formula, space group, system, functional, remark, result
α-cristobalite SiO₂ (101) with silanol number αOH = 4.9 nm⁻² (single silanols), -, "C atom (in C5H15N2O3Sn; bonded to 3 H and N; one of 4 alike) of the adsorbed product of the step O-SnMe(NMe2)2* + O3 → O-Sn(NMe2)2(OOOMe)* (earlier: SnMe(NMe2)3 binds at O-H and loses NMe2 as HNMe2), 0.61 nm⁻² coverage", r2SCAN ΔSCF on r2SCAN+rVV10 geometries, "its lab check passed, but had no case like this; the product may have lower forms", "C 1s core ionization energy (relative to the vacuum level of the surface with no adsorbate, calibrated using one experimental peak) 291.41 eV"
gas-phase proton-transfer reaction WH(CH₃)₅ + H₂ → WH₂(CH₃)₄ + CH₄, -, -, transition-state theory with Eckart tunneling on PW6B95-D3(BJ)//ωB97X-D3(BJ), the same calculation in ωB97M-V missed its lab check on rates, common logarithm of the high-pressure limiting rate coefficient in cm³ molecule⁻¹ s⁻¹ at 100 °C -17.7; common logarithm of the high-pressure limiting rate coefficient in cm³ molecule⁻¹ s⁻¹ at 200 °C -16.6; common logarithm of the high-pressure limiting rate coefficient in cm³ molecule⁻¹ s⁻¹ at 300 °C -15.9; common logarithm of the high-pressure limiting rate coefficient in cm³ molecule⁻¹ s⁻¹ at 400 °C -15.4
HfZrO4, Pc, "Ga on Hf's site next to Ti on Hf's site, polar orthorhombic phase, Hf and Zr in alternate (001) planes, charge 0, spin 1/2, about C1 symmetry, nucleus: Ga with 4 O at 1.90 to 1.97 Å, part of the defect, 2.81 Å from the atom with the most spin", r2SCAN on HSE06 geometries, "a lower, rearranged state exists", ⁶⁹Ga quadrupolar coupling constant CQ 22.5 MHz; Voronoi spin population of the atom -0.001 electrons
one excess Pd atom in hydrogenated a-SiCN at 39 at.% H, -, "net charge 0, mean of per-cell minimum-energy sites", DFT (r2SCAN), the glass is a bond-switching model, net Bader charge of Pd -0.38 e; total magnetic moment 0.0 Bohr magnetons
bare (0001)-oriented titanium surface, -, "ordered monolayer of the amine C4H11N (R-NH2 → RNH2*, R = butyl), 1-molecule cell, 4.49 molecules/nm²", rev-vdW-DF2, not checked against measurements; r2SCAN+rVV10's magnetism here may be an artefact, WF of the uncoated surface 4.59 eV
clean anatase TiO₂(101) surface, -, "C atom (bonded to O, and to Ti of the surface) of intact adsorbed CO, 0.86 nm⁻² coverage", r2SCAN+rVV10, -, bonded C–O distance 1.12 Å; C(adsorbate)-Ti(surface) bond distance 2.48 Å; vertical position with respect to the top non-H surface atom prior to adsorption 1.4 Å
2×1-reconstructed Si(100) with each dimer atom terminated by one H, -, "reaction Si-H* + Sb(OEt)3 → Si-Sb(OEt)2* + EtOH (ligand exchange on a hydrogen-ended surface), 1.18 nm² supercell", RPBE//r2SCAN+rVV10, not checked against measurements, "reactant adsorption energy (negative if bound) 0.54 eV; E(separated products) − E(separated reactants) 0.11 eV; product-complex energy relative to the separated reactants (products adsorbed, not yet desorbed) 1.21 eV"
the reaction HI* + O* → OH* + I* on Al-terminated NiAl(100), -, -, optB88-vdW//rev-vdW-DF2, not checked against measurements, ΔE of reaction with adsorbates at infinite separation -1.91 eV
CF₂O* on Ir(100), -, -, rev-vdW-DF2, -, nearest-neighbour O_ads–Ir_surf distance 2.02 Å; nearest-neighbour C_ads–Ir_surf distance 2.11 Å; intramolecular O–C bond length of the adsorbed species 1.34 Å; intramolecular C–F bond length of the adsorbed species 1.38 Å
reaction H2* → 2 H* on Si-terminated PtSi(011) (axes b < a < c) precovered with 5.1 CH3 per nm², -, supercell area of 1.58 nm², harmonic transition-state theory on RPBE//rev-vdW-DF2, -, "log10 k_fwd (s⁻¹) at 200 °C -0.5; log10 k_fwd (s⁻¹) at 300 °C 1.2; log10 k_fwd (s⁻¹) at 400 °C 2.5; lg(k_rev/s⁻¹) at 300 °C, site-normalised, unit coverages 8.4; log₁₀ of the reaction probability per gas-surface collision at 300 °C, without blocking by the layer -11.1"
bilayer of GaSe-type Ga2SSe (S-Ga-Ga-Se from the bottom) on HfS2 in AbC AbbA stacking, -, "site order bottom to top, uppercase = anion, coherently strained layers", rev-vdW-DF2, not checked against measurements, valence band edge Ev relative to the vacuum above the top surface -6.004 eV; E_CBM − E_vac (top side) -5.060 eV
"fluorinated monoclinic HfO2(-111), with 18.3 F per nm²", -, "one impact of a neutral 25 eV He atom, incident along the normal, aimed at a point 0.1 Å from the highest Hf atom, on a line that passes 0.54 Å from F 1.8 Å above the top and 0.10 Å from Hf at the top, slab at 0 K, depths below the host's highest atom, negative above it", r2SCAN molecular dynamics, "one trajectory, not a mean", substrate kinetic energy Ek at 11.7 fs 6.15 eV; substrate kinetic energy Ek at 13.9 fs 5.98 eV; substrate kinetic energy Ek at 22.7 fs 4.43 eV; substrate kinetic energy Ek at 31.9 fs 2.84 eV; substrate kinetic energy Ek at 38.7 fs 4.17 eV; substrate kinetic energy Ek at 47.6 fs 3.68 eV
(0001) face of β-Si₃N₄ bearing 6.0 NH₂ and 6.0 NH per 100 Å², -, "reaction N-H* + N-Zr(NMe2)3* → (N)2Zr(NMe2)2* + HNMe2 (later ligand exchange; following N-H* + Zr(NMe2)4 → N-Zr(NMe2)3* + HNMe2; the grafted Zr is bonded to one NH and one NH2 of the surface), cell area 1.50 nm²", RPBE//r2SCAN+rVV10, not checked against measurements, "reaction energy at the most stable site found, to the separated products -0.47 eV"
SiH₂SiH₂SiH₂* dissociation to SiH₂SiH₂* + SiH₂* on Mo₅Si₃(110)-Si, -, -, optB88-vdW//rev-vdW-DF2, not checked against measurements, ΔE of reaction with adsorbates at infinite separation 0.24 eV
Si_C near the 4H-SiC(11̄00)/SiO₂ interface, -, "5.6 Å past interface 1 into 4H-SiC, position bonded to 4 silicon atoms", hybrid DFT (HSE06), one site in one model; one charge is only metastable; this method missed its lab check, "(+2/+1) charge transition level above the VBM of 4H-SiC -0.07 eV; EC − ε(+2/+1) of 4H-SiC 3.21 eV; Fermi level above the amorphous SiO₂ VBM at which charge states +2 and +1 have equal formation energy 2.09 eV; Ec − E(+2/+1), amorphous SiO₂ 5.39 eV"
HfO₂/SiO₂ on a (110)-oriented silicon substrate, -, O atom (bonded to 2 Hf at 1.89 to 2.06 Å with an angle of 132°; 3.4 Å from the defect's centre; 3.2 Å into the amorphous HfO2 from the SiO2/HfO2 interface nearest the channel's lower face) at interstitial H (charge -1; 3.7 Å into the amorphous HfO2 from the SiO2/HfO2 interface nearest the channel's lower face) in a stack, PBEsol ΔSCF on HSE06 geometries, atoms' shifts narrowly missed their lab check; one small model of the interface; includes a wider rearrangement of the stack, O 1s BE shift vs. the same atom without the defect -0.04 eV; ΔEB^initial(O 1s) vs. the same atom without the defect 0.05 eV; final-state term of ΔEB(O 1s) relative to the same atom in the defect-free model -0.09 eV
free-standing (011̄1) film of 6 cation layers cut from hexagonal (P-3m1) La₂O₃, -, "1 × (3 oxygen replaced by 2 nitrogen) on each side per 55 Å² cell, 2×1 in-plane supercell, Miller indices from a 3.9×3.9×6.1 Å cell", r2SCAN+rVV10, not checked against measurements, ⟨dM–N⟩ for surface μ_5-N 2.60 Å; average Bader charge on surface N atoms bonded to 5 cations -1.75 e; ⟨dM–O⟩ for surface μ_3-O 2.33 Å; average Bader charge on surface O atoms bonded to 3 cations -1.36 e; ⟨dM–O⟩ for surface μ_4-O 2.49 Å; average Bader charge on surface O atoms bonded to 4 cations -1.40 e
4H-SiC, P63mc, "F on C's site next to a vacancy of C, on the quasi-cubic site of C and the quasi-cubic site of C, net spin 0 μB at charge +3 and 1 μB at charge +2, in a metastable form at charge +3", HSE06 + one-dimensional multiphonon theory, "the repulsion is overstated; such values missed their lab check badly, and real capture can be far faster", "direct MPE hole capture cross section at 300 K (initial charge +2) 1.2e-20 cm²; direct MPE hole capture cross section at 150 K (initial charge +2) 3.6e-22 cm²; direct MPE hole capture cross section at 450 K (initial charge +2) 7.5e-20 cm²; Cp (300 K, direct multiphonon capture, defect charge q = +2 before capture) 1.1e-13 cm³/s; local Arrhenius activation energy of the cross-section for capturing a hole at charge +2, near 300 K 0.12 eV"
zinc-blende GaAs, F-43m, "B on Ga's site next to Cu on Ga's site, charge -2, Cs symmetry, local vibrational mode: the 2nd highest of 3", DFT (r2SCAN), -, proportion of the vibrational mode's kinetic energy localised on the boron of the defect 0.94; fractional contribution to the kinetic energy of the mode from one arsenic atom located 2.17 Å from the defect boron 0.02; angle between ⟨100⟩ and the displacement of the defect B atom 15 deg
Al(CH₃)₃ adsorbed on the Rh(211) surface precovered with 5.6 × 10^14 Al atoms/cm², -, supercell area of 1.07 nm², r2SCAN+rVV10//rev-vdW-DF2, the same calculation in rev-vdW-DF2 missed its lab check on clean surfaces; a pose with a barely broken bond is lower; an adsorbed state may be short-lived; it may split as it lands; the slab's lower magnetic state isn't used, energy of adsorption (negative = exothermic) -1.84 eV; shift in adsorption energy vs. the clean surface (positive if weaker) 1.00 eV
"intermediate in the aqueous oxidation of the Si-Si bond of SiH-Si at a corner of a ten-atom cage cut from silicon and capped with H, as on a (111) face (a cluster model of silicon) by ClO⁻", -, "3 further explicit waters, etchant at 1 mol/L, multistep oxidation; at this point: with the bond whole", ωB97M-V/SMD//B3LYP-D4, -, WBI of the Si–Si bond to the leaving group 0.92; partial charge on the central Si from IAO population analysis -0.01 e; net atomic charge of the leaving Si from IAO population analysis 0.48 e
bare Ru(0001), -, "band of the Ta-N stretch of N bonded to two C and Ta (2 modes per cell) at the reacting site after the step Ta(NMe2)5 → Ta(NMe2)4* + NMe2*, 1.0 nm² cell", r2SCAN+rVV10, not checked against measurements; the product may have lower forms, out-of-plane IR intensity per cell 6.8 km/mol
bare (101̄0) face of GaN, -, "surface Ga atom (bonded to 3 N, and to F of the adsorbate; 0.2 Å below the adsorbate-free surface's top heavy atom) beside reacted hexafluoroacetylacetone (enol) (split into C5HF6O2 (on Ga and N) and H (on N)), 1.01 nm⁻² coverage", r2SCAN on r2SCAN+rVV10 geometries, other products may be lower, ground-state q_Bader(Ga) 1.66 e; atoms-in-molecules (AIM) charge on Ga with the core vacancy present and its charge counted 1.97 e
"F⁻-induced Si-H bond rupture in the SiH(GeH₃)₂-H cluster of SiGe, with NH₄⁺, in water", -, "associative mechanism, 3 additional explicit waters, preformed etchant complex at 1 mol/L", r2SCAN-D4/SMD//B3LYP-D4, this method missed its lab check, "overall free-energy barrier ΔG‡ (25 °C, largest climb from the reactants or any earlier minimum) 87.0 kJ mol⁻¹; log10 of the Eyring rate constant per bond (s⁻¹) at 25 °C and 1 M preassociated etchant -2.4"